DFT results

Compound & System & Theory & Remark & log10 of the vapor pressure in Pa at 25 °C & log10 of the vapor pressure in Pa at 75 °C & log10 of the vapor pressure in Pa at 125 °C & log10 of the vapor pressure in Pa at 175 °C & Temperature for a sublimation pressure of 1 Torr [K] \\
\hline
solid phase of Be$_{4}$(NO$_{3}$)$_{6}$O & molecular crystal, space group Pa-3, 8 formula units per primitive cell & r2SCAN-D4//rev-vdW-DF2 & the same calculation in rev-vdW-DF2 missed its lab check on differences between like compounds; melting and decomposition are ignored & -3.5 & -0.5 & 1.8 & 3.5 & 407 \\